- indium(I) sulfide in Pn3̄m, cubic: WC (remark: without LO-TO splitting) ω_max(Γ) 134 cm⁻¹
- W2C in Pbcn, +1.6% uniaxial strain along [001]: DFT-PBEsol (remark: without LO-TO splitting) ω_max(Γ) 737 cm⁻¹
- ordered Sn₀.₀₆₂₅Ge₀.₀₆₂₅Si₀.₈₇₅ in P4̄m2, tetragonal: GFN1-xTB (tight binding) min. optical phonon freq. at Γ (imag. as negative) 70.21 cm⁻¹
- PbSn₂Si in P2₁/m, monoclinic, cell parameters taken from Sn₂GeSi: optB86b-vdW density of states N(E) averaged over approximately EF ± 0.2 eV 0.383 states/eV per atom
- ordered AlP₀.₅As₀.₅ in R3m, rhombohedral, ε = +3% along [0001], all other strain components zero: HSE06@PBE computed minimum direct band gap 2.844 eV
- ordered Sn₀.₂Ge₀.₄Si₀.₄ in R3m, rhombohedral: DFT (r2SCAN) heat of formation 0.10 eV per atom
- Nb₂LiNaO₆ in R3, rhombohedral: DFT-PBEsol volume per atom 11.3 A^3/atom
- Sn2Ge2SeTe3 in Cm, -2% uniaxial strain along [001]: HSE06@PBE computed VBM–CBM gap 0.48 eV
- ferroelectric lithium tantalate in R3c, rhombohedral, +2.4% (112̄0) biaxial strain, out-of-plane dimension fixed: vdW-DF-cx (remark: doubtful) hole eff. mass (directional harmonic avg.) 2.005 m_e
- bismuth-IV in Cmce, orthorhombic, (001) in-plane biaxial strain of -1.6%: DFT-PBE density of states N(E) averaged over approximately EF ± 0.2 eV 0.568 states/eV per atom
- Sn₂CuAg₅ in Pmm2, orthorhombic: PET-OMAD-S (machine-learned potential) (remark: without LO-TO splitting) ω_max(Γ) 169 cm⁻¹
- Ir₆MoTi₅ in Pm, monoclinic, (010) in-plane biaxial strain of +0.75%: DFT-PBEsol lattice parameter a 5.448 Å, b 4.403 Å, c lattice constant 7.476 Å, D_calc 13.91 g/cc, mean nearest-neighbour distance 2.612 Å, shortest Mo–neighbor distance in the first coordination shell 2.611 Å